At the r2SCAN+rVV10 level, half-Heusler HfPdSn (F-43m) shows a shear modulus of 66 GPa and a Young's modulus E of 172 GPa.